Computed values

| Formula | System | Theory | Remark | Vertical position with respect to the top non-H surface atom prior to adsorption [Å] |
|---|---|---|---|---|
| SiO₂(101) (α-cristobalite, single SiOH: 4.9 nm⁻²) | Cl atom (in Cl3HOTa; bonded to Ta; Cl-Ta 2.38 Å; one of 2 alike) of the adsorbed product of the step O-TaCl4* + H2O → O-TaCl3(OH)* + HCl (earlier: TaCl5 binds at O-H and loses Cl as HCl), surface coverage 0.61 nm⁻² | r2SCAN+rVV10 | the product may have lower forms | 3.0 |
| amorphous InGaZnO₄ bearing 6.9 OH groups per square nanometer | Cl atom (bonded to Si; Cl-Si 2.15 Å) of intact adsorbed SiHCl3, surface coverage 0.86 nm⁻² | r2SCAN+rVV10 | one small patch, and a learned potential made the glass; the surface is metastable, as it has a lower form; at best metastable, as a reacted form is lower; a bond of the surface opens | 1.3 |
| amorphous Al₂O₃ bearing 7.2 OH groups per square nanometer | Cl atom (bonded to Ge; Cl-Ge 2.13 Å; one of 3 alike) of intact adsorbed GeCl4, surface coverage 0.90 nm⁻² | r2SCAN+rVV10 | one small patch, and a learned potential made the glass; the surface is metastable, as it has a lower form; a bond of the surface opens | 2.5 |
| pristine CoSi₂(111) terminated by a complete Si–Co–Si triple layer | Cl atom (bonded to Ti; Cl-Ti 2.24 Å) of intact adsorbed TiCl4, surface coverage 0.91 nm⁻² | r2SCAN+rVV10 | at best metastable, as a reacted form is lower | 2.8 |